Calculated properties

When neutral F at an interstitial site (F<sub>i</sub>) in SnIn<sub>2</sub>MnO<sub>6</sub> [R-3] (30-atom cell) is calculated with PBEsol+DMFT (remark: not the ground state), the largest long-lived d-shell local moment in the paramagnetic state is 4.876 Bohr magnetons and the instantaneous d-shell moment (maximum over sites) is 4.888 Bohr magnetons.

When Mo<sub>2</sub>W<sub>2</sub>STe<sub>7</sub> [P3m1] is calculated with PBEsol+DMFT, the largest long-lived d-shell local moment in the paramagnetic state is 0.000 Bohr magnetons and the instantaneous d-shell moment (maximum over sites) is 1.778 Bohr magnetons.

We ran PBEsol+DMFT on the (100) surface of ZrCoPt2 [I4/mmm] (3.9 Å film) and found that its largest long-lived d-shell local moment in the paramagnetic state is 1.620 Bohr magnetons, its instantaneous d-shell moment (maximum over sites) is 1.877 Bohr magnetons and its effective mass enhancement is 3.695.

We ran PBEsol+DMFT on NbWSe4 [Pm] and found that its largest long-lived d-shell local moment in the paramagnetic state is 0.141 Bohr magnetons, its instantaneous d-shell moment (maximum over sites) is 1.699 Bohr magnetons and its effective mass enhancement is 1.065.

We ran PBEsol+DMFT on a P atom occupying an O lattice site (P<sub>O</sub>) in H<sub>2</sub>MnOCl<sub>2</sub> [Pnma] (25% P) and found that its largest long-lived d-shell local moment in the paramagnetic state is 4.871 Bohr magnetons and its instantaneous d-shell moment (maximum over sites) is 4.883 Bohr magnetons.

When Y3Rh2Au3 [P-62m] is calculated with PBEsol+DMFT, the largest long-lived d-shell local moment in the paramagnetic state is 0.022 Bohr magnetons, the instantaneous d-shell moment (maximum over sites) is 1.146 Bohr magnetons and the effective mass enhancement is 1.032.

We ran PBEsol+DMFT on TiYMg<sub>6</sub> [P4/mmm] and found that its largest long-lived d-shell local moment in the paramagnetic state is 2.228 Bohr magnetons and its instantaneous d-shell moment (maximum over sites) is 2.633 Bohr magnetons.

We ran PBEsol+DMFT on Ga<sub>9</sub>ZnMn<sub>2</sub> [Cm] (close pair) and found that its largest long-lived d-shell local moment in the paramagnetic state is 1.706 Bohr magnetons and its instantaneous d-shell moment (maximum over sites) is 2.465 Bohr magnetons.

We ran PBEsol+DMFT on Ni<sub>2</sub>SnS<sub>3</sub> [P-3m1] and found that its largest long-lived d-shell local moment in the paramagnetic state is 0.487 Bohr magnetons, its instantaneous d-shell moment (maximum over sites) is 1.152 Bohr magnetons and its effective mass enhancement is 1.494.

When LaNiGe [P4/nmm] is calculated with PBEsol+DMFT, the largest long-lived d-shell local moment in the paramagnetic state is 0.114 Bohr magnetons, the instantaneous d-shell moment (maximum over sites) is 1.018 Bohr magnetons and the effective mass enhancement is 1.241.

We ran PBEsol+DMFT on a Fe atom occupying a Co lattice site (Fe<sub>Co</sub>) in CrCoP<sub>2</sub> [P2<sub>1</sub>/m] (25% Fe) and found that its largest long-lived d-shell local moment in the paramagnetic state is 0.402 Bohr magnetons and its instantaneous d-shell moment (maximum over sites) is 1.916 Bohr magnetons.

We ran PBEsol+DMFT on gamma2-Al<sub>8</sub>Mn<sub>5</sub> and found that its largest long-lived d-shell local moment in the paramagnetic state is 2.327 Bohr magnetons and its instantaneous d-shell moment (maximum over sites) is 2.858 Bohr magnetons.

When Cl substituting for N in Mn6CN2 [P-31m] (1 in 6) is calculated with PBEsol+DMFT, the largest long-lived d-shell local moment in the paramagnetic state is 3.044 Bohr magnetons and the instantaneous d-shell moment (maximum over sites) is 3.340 Bohr magnetons.

When Fe3Pt6Mn2Ni [C2/m] is calculated with PBEsol+DMFT (remark: not the ground state), the largest long-lived d-shell local moment in the paramagnetic state is 3.873 Bohr magnetons and the instantaneous d-shell moment (maximum over sites) is 3.989 Bohr magnetons.

We ran PBEsol+DMFT on a W atom occupying a Ti lattice site (W<sub>Ti</sub>) (site 1 of 2) in gamma-trititanium pentaoxide [C2/c] (16.7% W) and found that its largest long-lived d-shell local moment in the paramagnetic state is 0.110 Bohr magnetons and its instantaneous d-shell moment (maximum over sites) is 1.367 Bohr magnetons.

When Ni<sub>5</sub>Pt [P-3m1] is calculated with PBEsol+DMFT, the largest long-lived d-shell local moment in the paramagnetic state is 0.406 Bohr magnetons, the instantaneous d-shell moment (maximum over sites) is 1.054 Bohr magnetons and the effective mass enhancement is 2.470.

When NiTiP [Pnma] is calculated with PBEsol+DMFT, the largest long-lived d-shell local moment in the paramagnetic state is 0.140 Bohr magnetons, the instantaneous d-shell moment (maximum over sites) is 1.626 Bohr magnetons and the effective mass enhancement is 1.209.

When MnV<sub>3</sub>O<sub>8</sub> [C2] is calculated with PBEsol+DMFT (remark: not the ground state), the largest long-lived d-shell local moment in the paramagnetic state is 4.645 Bohr magnetons and the instantaneous d-shell moment (maximum over sites) is 4.684 Bohr magnetons.

When V<sub>4</sub>N<sub>3</sub> [I4/mmm] is calculated with PBEsol+DMFT, the largest long-lived d-shell local moment in the paramagnetic state is 0.328 Bohr magnetons and the instantaneous d-shell moment (maximum over sites) is 1.800 Bohr magnetons.

When V<sub>3</sub>C<sub>2</sub> [R-3c] is calculated with PBEsol+DMFT, the largest long-lived d-shell local moment in the paramagnetic state is 0.154 Bohr magnetons and the instantaneous d-shell moment (maximum over sites) is 1.776 Bohr magnetons.

We ran PBEsol+DMFT on Cr<sub>3</sub>NAs [I4/mcm] and found that its largest long-lived d-shell local moment in the paramagnetic state is 0.786 Bohr magnetons, its instantaneous d-shell moment (maximum over sites) is 2.214 Bohr magnetons and its effective mass enhancement is 1.901.

When Fe2Co3Ni4 [C2/m] is calculated with PBEsol+DMFT, the largest long-lived d-shell local moment in the paramagnetic state is 2.298 Bohr magnetons and the instantaneous d-shell moment (maximum over sites) is 2.624 Bohr magnetons.

When the (101) facet of Co<sub>2</sub>SrSb<sub>2</sub> [I4/mmm] (4.0 Å film) is calculated with PBEsol+DMFT, the largest long-lived d-shell local moment in the paramagnetic state is 0.989 Bohr magnetons, the instantaneous d-shell moment (maximum over sites) is 1.617 Bohr magnetons and the effective mass enhancement is 3.081.

When a Sn atom occupying a Ge lattice site (Sn<sub>Ge</sub>) in Cu2Sb-type manganese aluminum germanide (1 in 8) is calculated with PBEsol+DMFT, the largest long-lived d-shell local moment in the paramagnetic state is 2.198 Bohr magnetons and the instantaneous d-shell moment (maximum over sites) is 2.740 Bohr magnetons.

We ran PBEsol+DMFT on a Sb atom occupying a Sn lattice site (Sb<sub>Sn</sub>) (site 1 of 3) in Sn<sub>6</sub>V<sub>6</sub>La [P6/mmm] (1 in 18) and found that its largest long-lived d-shell local moment in the paramagnetic state is 0.355 Bohr magnetons and its instantaneous d-shell moment (maximum over sites) is 1.978 Bohr magnetons.

We ran PBEsol+DMFT on the (100) facet of NiTaP [Pnma] (6.0 Å film) and found that its largest long-lived d-shell local moment in the paramagnetic state is 0.074 Bohr magnetons, its instantaneous d-shell moment (maximum over sites) is 1.008 Bohr magnetons and its effective mass enhancement is 1.105.

We ran PBEsol+DMFT on Au substituting for Ni in FePt2Ni [P4/mmm] (1 in 8) and found that its largest long-lived d-shell local moment in the paramagnetic state is 2.785 Bohr magnetons and its instantaneous d-shell moment (maximum over sites) is 2.950 Bohr magnetons.

When CrPd14Ga [P4/mmm] is calculated with PBEsol+DMFT, the largest long-lived d-shell local moment in the paramagnetic state is 4.277 Bohr magnetons and the instantaneous d-shell moment (maximum over sites) is 4.374 Bohr magnetons.

When Al substituting for Cd in Cs2CdNiF6 [Fm-3m] (1 in 4) is calculated with PBEsol+DMFT (remark: not the ground state), the largest long-lived d-shell local moment in the paramagnetic state is 1.949 Bohr magnetons and the instantaneous d-shell moment (maximum over sites) is 1.962 Bohr magnetons.

When the (11-20) facet of Ir<sub>2</sub>Fe [P-3m1] (4.0 Å film) is calculated with PBEsol+DMFT, the largest long-lived d-shell local moment in the paramagnetic state is 2.467 Bohr magnetons and the instantaneous d-shell moment (maximum over sites) is 2.769 Bohr magnetons.

We ran PBEsol+DMFT on the (100) facet of Al<sub>2</sub>CoMn<sub>2</sub>B<sub>2</sub> [Cmmm] (4.3 Å film) and found that its largest long-lived d-shell local moment in the paramagnetic state is 2.947 Bohr magnetons and its instantaneous d-shell moment (maximum over sites) is 3.256 Bohr magnetons.

We ran PBEsol+DMFT on a Cl atom occupying a N lattice site (Cl<sub>N</sub>) (site 1 of 4) in Ti<sub>6</sub>ZrN<sub>7</sub> [I4/mmm] (7.14% Cl) and found that its largest long-lived d-shell local moment in the paramagnetic state is 0.135 Bohr magnetons and its instantaneous d-shell moment (maximum over sites) is 1.552 Bohr magnetons.